Computed values

formula & system & functional & remark & result \\
\hline
AlCl2F* → AlCl2* + F* on the Al-terminated NiAl(100) surface & - & r2SCAN+rVV10//rev-vdW-DF2 & this method puts whole depositions too far uphill & reaction energy at infinite separation of the adsorbed species 0.21 eV \\
reaction IrO(MeCp)* → IrO* + (MeCp)* on Ir(100) & - & rev-vdW-DF2 & this method puts whole depositions too far uphill; an adsorbate's ring lies on the surface, and has nearly left its metal & reaction energy at infinite separation of the adsorbed species -1.31 eV \\
dissociation of adsorbed CH3CH2I into adsorbed CH2CH2I and H on Cl-precovered Rh(111) (6.0 Cl atoms per nm²) & supercell area of 1.01 nm² & RPBE//rev-vdW-DF2 & not checked against measurements & reaction energy at infinite separation of the adsorbed species 1.19 eV \\
HCHO(ads) → CH2(ads) + O(ads) on Ru(0001) at a CO precoverage of 9.8 nm⁻² & supercell area of 1.02 nm² & rev-vdW-DF2 & not checked against measurements & reaction energy at infinite separation of the adsorbed species -0.77 eV \\
the reaction CH3OH* → CH3O* + H* on Hf/N-terminated HfN(100) & - & optB88-vdW//rev-vdW-DF2 & not checked against measurements & reaction energy at infinite separation of the adsorbed species -1.56 eV \\
the reaction SiH3CH3* → CH3* + SiH3* on Ru/Si-terminated CsCl-type RuSi(110) precovered with 2.1 tmm per nm² & 0.97 nm² cell, tmm: trimethylenemethane & rev-vdW-DF2 & not checked against measurements; it may split as it lands & reaction energy at infinite separation of the adsorbed species 0.37 eV \\
the reaction CO2* → CO* + O* on Si-terminated tetragonal MoSi2(112) precovered with 12.1 O per nm² & 1.24 nm² cell & r2SCAN+rVV10//rev-vdW-DF2 & not checked against measurements; the surface itself rearranges; the layer rearranges into a higher form than its reference, and a lower one may exist; the layer has a lower arrangement that the search missed; may include a further rebuilding of the surface & reaction energy at infinite separation of the adsorbed species -0.47 eV \\
the reaction Ru(C6H6)(chd)* → Ru(cyclo[CH2CHCHCHCHCH])(C6H6)* + H* on Al/Ru-terminated RuAl(110) & chd: 1,3-cyclohexadiene & r2SCAN+rVV10//rev-vdW-DF2 & this method puts whole depositions too far uphill; an adsorbate's ring lies on the surface, and has nearly left its metal; the slab's lower magnetic state isn't used & reaction energy at infinite separation of the adsorbed species -2.37 eV \\
N(CH3)2* + SiH3* formation from SiH3N(CH3)2* on the (210) plane of HfSi with a terminating Si layer (unit cell edges b < c < a) & - & r2SCAN+rVV10//rev-vdW-DF2 & not checked against measurements & reaction energy at infinite separation of the adsorbed species 0.20 eV \\
CF3C(O)CC(CF)O* → CC(O)CC(CF3)O* + F* on Al/Cu-terminated θ-CuAl2(101) & - & RPBE//rev-vdW-DF2 & not checked against measurements & reaction energy at infinite separation of the adsorbed species -2.13 eV \\
N2H4(ads) → NH2NH(ads) + H(ads) on Mo(110) at a CO precoverage of 12.5 nm⁻² & supercell area of 1.12 nm² & r2SCAN+rVV10//rev-vdW-DF2 & not checked against measurements & reaction energy at infinite separation of the adsorbed species -0.90 eV \\
(2×1) Si0.5Ge0.5(100) with one chlorine atom chemisorbed on each atom of the surface dimers & etch step (*Ge)2(*GeCl)SiCl + H(g) → (*Ge)2SiHCl + *GeCl• (H• breaking the Si-Ge dimer bond, from the Si side), pre-reaction Si–Cl 2.04 Å, Si–Ge 2.38/2.39/2.46 Å at the reacting Si, 2.46 Å bond cleaved, 1.22 nm² in-plane cell & HSE06-D3(BJ)//r2SCAN+rVV10 with a ωB97M-V cluster correction & not checked against measurements; one random arrangement of the alloy & reaction energy from separated reactants to product -1.56 eV \\
Al2SiO5 (amorphous) & reaction Al-O + H2 → Al-H + H-O of one molecule with one Al-O bond, search over bonds of this kind, lowest result & PBE0-D3(BJ) on r2SCAN+rVV10 geometries & the same calculation in r2SCAN+rVV10 missed its lab check on reaction energies; a learned potential made the glass; the search is unsure in glasses with a metal; the attacked bond doesn't fully break & ΔEr with respect to the isolated gas molecule and the empty glass host (exothermic if < 0) 0.16 eV \\
formation of NH2* and H* from NH3* on the Al/Co-terminated CoAl(110) slab with AlCl preadsorbed at a surface density of 6.6 nm⁻² & supercell area of 0.91 nm² & rev-vdW-DF2 & not checked against measurements & reaction energy at infinite separation of the adsorbed species -0.18 eV \\
loss of CH3C(CH2)CH3 from adsorbed Zr(CH3C(CH2)CH3)F3, giving ZrF3* + CH3C(CH2)CH3* on Al-terminated D023-ZrAl3(110) & - & optB88-vdW//rev-vdW-DF2 & this method puts whole depositions too far uphill & reaction energy at infinite separation of the adsorbed species 0.53 eV \\
reaction AlH(Me-amd)* → Al(Me-amd)* + H* on Al-terminated Ni2Al3(10-11) & Me-amd: N,N'-dimethylacetamidinate & rev-vdW-DF2 & this method puts whole depositions too far uphill & reaction energy at infinite separation of the adsorbed species 0.17 eV \\
bare (110) surface of GaAs & etch step (*AsH)(*F)GaF2 → the surface without it + GaF3(g) (GaF3 leaving; once the site has reacted with 3 HF), cell area 1.35 nm² & rev-vdW-DF2//r2SCAN+rVV10 & not checked against measurements; it's only for a move to another site & reaction energy, products adsorbed (before desorption) 0.02 eV \\
Si(100)-(2×1), with one I on each dimer atom & etch step (*Si)2(*SiI)SiI + H(g) → Si-H-Si, with the radical bridging the two atoms whose bond has parted (H• breaking the Si-Si back bond), 1.18 nm² cell & r2SCAN+rVV10 & not checked against measurements; includes the strain of a crowded layer & reaction energy from separated reactants to product -1.05 eV \\
cleavage of one H atom from adsorbed CH4 to form CH3* and H* on the Sc/Si termination of ScSi(010) (axes chosen so that c < a < b) & - & r2SCAN+rVV10//rev-vdW-DF2 & not checked against measurements & reaction energy at infinite separation of the adsorbed species -0.01 eV \\
loss of a C atom from CNH2* to the Co/Si-terminated CoSi2(110) surface, leaving NH2* + C* & - & optB88-vdW//rev-vdW-DF2 & not checked against measurements & reaction energy at infinite separation of the adsorbed species -0.34 eV \\
the reaction HCl* → Cl* + H* on Al-terminated Al3Ti(110) precovered with 11.4 Cl per nm² & 1.4 nm² cell & optB88-vdW//rev-vdW-DF2 & not checked against measurements; the surface itself rearranges; the layer rearranges into a lower form than its reference; an adsorbed state may be short-lived; the layer has a lower arrangement that the search missed; may include a further rebuilding of the surface & reaction energy at infinite separation of the adsorbed species -0.77 eV \\
reaction Al(N(CH3)2)I2* → Al(N(CH3)2)I* + I* on Al/Cu-terminated η2-CuAl(001) (axes b < c < a) & - & rev-vdW-DF2 & this method puts whole depositions too far uphill & reaction energy at infinite separation of the adsorbed species -0.17 eV \\
otherwise clean AlN(10-10) & reaction H* + H* → H2(g) (recombinative desorption) at two top atoms that face each other across a trough (Al-H and N-H), 1.23 nm² cell & RPBE//r2SCAN+rVV10 & not checked against measurements & energy change of reaction, final state = separated products 1.11 eV; energy change of reaction up to the adsorbed products 1.05 eV; energy of desorption of the gaseous product 0.05 eV \\
reaction Mo((CH3)3CN)2(N(CH3)2)2* → Mo(CH3C(CH2)(CH3)N)((CH3)3CN)(N(CH3)2)2* + H* on Si-terminated Mo3Si(110) & - & optB88-vdW//rev-vdW-DF2 & this method puts whole depositions too far uphill & reaction energy at infinite separation of the adsorbed species 0.08 eV \\
CHCCHCHC* fragmentation step giving CCHCHC* + CH* on an Pt(111) slab & - & RPBE//rev-vdW-DF2 & not checked against measurements & reaction energy at infinite separation of the adsorbed species -0.12 eV \\
the reaction SiHN(CH2CH(CH3)(O))(CH3)2* → dmap* + SiH* on Ni(111) & dmap: 1-dimethylamino-2-propoxide & r2SCAN+rVV10//rev-vdW-DF2 & not checked against measurements & reaction energy at infinite separation of the adsorbed species -0.50 eV \\
Co(0001) with a terrace F coverage of 1.2 nm⁻² & etch step *Co + *F → CoF(g) (the Co is an adatom, and takes F from the terrace), 0.84 nm² supercell & rev-vdW-DF2//r2SCAN+rVV10 & not checked against measurements; the open-shell product is less sure & reaction energy with the separated products as the final state 3.55 eV; ΔE_des of the gaseous product 3.55 eV \\
amorphous ZnSnO3 & reaction Zn-O + H2 → Zn-H + H-O of one molecule with one Zn-O bond, lowest found in a search over such bonds & rev-vdW-DF2 on r2SCAN+rVV10 geometries & the same calculation in r2SCAN+rVV10 missed its lab check on reaction energies; a learned potential made the glass; the search is unsure in glasses with a metal; reducing the cations instead may be far more favourable & ΔEr with respect to the isolated gas molecule and the empty glass host (exothermic if < 0) 0.38 eV \\
fluorinated α-Al2O3(0001), with 10.2 F per nm² & ligand transfer F* + Ga(CH3)3 → CH3* + GaF(CH3)2, which hands CH3 to a top Al atom (originally bonded to 2 O and 2 F), 1.37 nm² cell & HSE06-D3(BJ)//r2SCAN+rVV10 & not checked against measurements; the starting site has a lower form & reaction energy at infinite separation of both reactants and products 0.29 eV \\
Ge(110) covered by 1 ML H (one per top Ge atom) & etch step (*Ge)(*GeH)2GeI + I2(g) → (*Ge)(*GeH)GeI2 + *GeHI (I2 breaking the Ge-Ge chain bond), 1.36 nm² supercell & rev-vdW-DF2//r2SCAN+rVV10 & not checked against measurements & energy change of reaction from isolated reactants to product, best site found 0.95 eV \\
SiCl(CH3)3* fragmentation step giving SiCl(CH3)2* + CH3* on an W(110) slab & - & rev-vdW-DF2 & not checked against measurements & reaction energy at infinite separation of the adsorbed species -1.29 eV \\
reaction Zr(MeCp)* + H* → Zr* + MeCpH* on Si-terminated ZrSi2(021) (axes c < a < b) & MeCpH: 1-methylcyclopentadiene & r2SCAN+rVV10//rev-vdW-DF2 & this method puts whole depositions too far uphill & reaction energy at infinite separation of the adsorbed species 2.02 eV \\